DFT results

With RPBE+D4, we obtain for Co diffusion along the coherent interface of Cu(111) with two sheets of h-BN (near-coincidence 1:1 cell, rotated through 0°, BN layer under 0.7% and 0.7% in-plane strain) (remark: the same calculation in r2SCAN missed its lab check; an idealized interface; its electronic state is unsure; its dispersion energy is unsure) an E_seg relative to the most stable bulk Cu site (negative = bound) of 0.00 eV.

With r2SCAN, we obtain for the substitutional Mo-Mo pair on Cu sites in cubic Cu (Fm-3m) (108-site supercell, pair separation 3.65 Å, lattice-site separation 3.57 Å, 4 common host neighbors) (remark: this method missed its lab check on indium's pairs in Cu and Ag; the interaction reaches far, so further shells and periodic images may matter) a binding energy E_b (positive values indicate an attractive interaction) of 0.125 eV.

With RPBE on r2SCAN geometries, we obtain for Ir diffusing by the vacancy mechanism in trigonal Ni2Al3 (P-3m1) (Al-site substitutional–vacancy pair, vacancy also on the Al site) (remark: the same calculation in r2SCAN missed its lab check) a diffusion activation energy at constant vacancy concentration of 1.00 eV.

With LC-ωPBE-D3(BJ)/SMD//B3LYP-D4, we obtain for the scission of the Si-N bond of SiF3-NHSiH3 (a Si3N4 model cluster) by OH⁻ in aqueous solution (4 additional explicit waters, etchant concentration 1 mol/L, associative mechanism, alternative to the lowest-energy path located) (remark: this method missed its lab check; ωB97M-V's Si-N barriers are far below those from measured etch rates) a maximum Gibbs energy rise from the reactants or any minimum to a later transition state at 25 °C of 54.5 kJ/mol.